{"compound": "the reaction MoCl4* → MoCl3* + Cl* on Mo(110) precovered with 23.2 B per nm²", "system": "1.12 nm² cell", "method": "harmonic transition-state theory on r2SCAN+rVV10//rev-vdW-DF2", "remark": "the same calculation in rev-vdW-DF2 missed its lab check on clean surfaces' barriers; the barrier may be too low, as DFT didn't follow the whole path; may be too fast, as any rise to the separated fragments isn't counted", "reactive sticking coefficient at 300 °C (log10)": 0.0}